Calculated properties

Within r²SCAN, a two-dimensional SnTe monolayer with the SnS-type lattice (with +2% strain applied along zigzag at constant armchair lattice parameter, initialized polar and then relaxed) (remark: not checked against measurements) is found to have a lattice constant along the armchair direction of 4.689 Å, a zigzag lattice constant of 4.595 Å, a thickness between the outermost atomic planes of 2.97 Å, an off-centre shift of the cations in the armchair direction of 0.315 Å, a 2D in-plane polarization Pin of 266 pC/m and a cation effective charge over the full polar displacement of 5.7 e.

Within r²SCAN, a SnGeSSe monolayer of the SnS structure type whose top side carries Ge and Se and whose bottom side carries Sn and S (polar input structure, geometry optimized) (remark: not checked against measurements) is found to have a lattice constant along the armchair direction of 4.642 Å, a zigzag lattice constant of 3.846 Å, a thickness between the outermost atomic planes of 2.75 Å, an off-centre shift of the cations in the armchair direction of 0.585 Å, a 2D in-plane polarization Pin of 452 pC/m and a voltage of the top-side vacuum with respect to the bottom-side vacuum of -0.424 V.